Crystal	Symmetry	Case	Functional	Result	experiment
AsSbSe₂Te	-	2D slab, 180°-twisted bilayer, Se-on-Se stacking	PBE+D3(BJ)	unit-cell parameter a 3.949 angstrom; average nearest-neighbor distance 2.768 angstrom; thickness between the outermost atoms 17.39 angstrom; center-to-center interlayer distance 10.44 angstrom	-
Ga3PAsSb	P3m1	-	PBEsol	unit-cell parameter a 4.057 angstrom; c 9.966 angstrom; mass density 5.106 g/cm3; average nearest-neighbor distance 2.434 angstrom; mean bond length at the Ga site for 4-fold coordination 2.489 angstrom	-
PtTe₂	-	2D slab, bilayer, parallel stacking, Te over Te	PBE+D3(BJ)	unit-cell parameter a 3.975 angstrom; average nearest-neighbor distance 2.690 angstrom; thickness between the outermost atoms 9.395 angstrom; center-to-center interlayer distance 6.585 angstrom	-
GeBiSbTe₄	-	2D slab, two monolayers in the same orientation, tellurium above germanium	rev-vdW-DF2	unit-cell parameter a 4.277 angstrom; average nearest-neighbor distance 3.004 angstrom; thickness between the outermost atoms 25.57 angstrom; center-to-center interlayer distance 14.35 angstrom	-
B1 HfN	-	-	PBE	unit-cell parameter a 4.534 angstrom; mass density 13.71 g/cm3; average nearest-neighbor distance 2.267 angstrom; mean bond length at the Hf site for 6-fold coordination 2.267 angstrom	a = 4.526 Å (cubic), density = 13.8 g/cm³
TaNbP2	Imm2	-	PBE	unit-cell parameter a 3.323 angstrom; unit-cell edge length b 6.678 angstrom; c 5.757 angstrom; mass density 8.730 g/cm3; average nearest-neighbor distance 2.542 angstrom; mean bond length at the Nb site for 6-fold coordination 2.544 angstrom	-
LaHO₂	P2₁/m	-	r2SCAN	unit-cell parameter a 4.443 angstrom; unit-cell edge length b 3.935 angstrom; c 6.413 angstrom; mass density 5.335 g/cm3; average nearest-neighbor distance 1.684 angstrom; conventional-cell β 107.3 °	density = 5360 kg/m³ (monoclinic)
PtSSe	-	2D slab, bilayer, parallel stacking, Se over Se	PBE+D3(BJ)	unit-cell parameter a 3.644 angstrom; average nearest-neighbor distance 2.445 angstrom; thickness between the outermost atoms 7.412 angstrom; center-to-center interlayer distance 4.866 angstrom	-
ε-TaN	P6̄2m	-	r2SCAN	unit-cell parameter a 5.210 angstrom; c 2.913 angstrom; mass density 14.18 g/cm3; average nearest-neighbor distance 2.085 angstrom; mean bond length at the N site for 5-fold coordination 2.143 angstrom	a = 5.191, c = 2.906 Å (ε, hexagonal), density = 14.1 g/cm³ (hexagonal, directly measured, not X-ray density)
LaLuGeI₂	-	2D slab, bilayer, parallel stacking, I over I	PBE+D3(BJ)	unit-cell parameter a 4.273 angstrom; average nearest-neighbor distance 3.025 angstrom; thickness between the outermost atoms 18.49 angstrom; center-to-center interlayer distance 11.26 angstrom	-
InSe	-	2D slab, bilayer, 0° twist, Se at the hollow site	PBE+D3(BJ)	unit-cell parameter a 4.026 angstrom; average nearest-neighbor distance 2.659 angstrom; thickness between the outermost atoms 13.70 angstrom; center-to-center interlayer distance 8.318 angstrom	-
InTe	-	2D slab, bilayer, 0° twist, Te at the hollow site	r2SCAN+D3(BJ)	unit-cell parameter a 4.315 angstrom; average nearest-neighbor distance 2.814 angstrom; thickness between the outermost atoms 14.47 angstrom; center-to-center interlayer distance 8.931 angstrom	-